First-principles data

crystal & space group & theory & result \\
\hline
ordered Ge0.75Sn0.25 & P3m1 & LDA & DOS near EF (about ±0.2 eV) 0.068 states/eV per atom \\
TaNbC2 & P-6m2 & WC & DOS near EF (about ±0.2 eV) 0.450 states/eV per atom; avg. Fermi velocity vF 5.878 10⁵ m/s \\